Simulation summary

Hf4N3Si [No. 194] (wavelength: 532, thickness: 10) was studied in PBEsol, from the optical spectrum, where its intraband plasma frequency equals 4.91 eV. Within r2SCAN meta-GGA, BeRh [No. 221] is found to have a formation energy per atom of -0.6 eV atom⁻¹.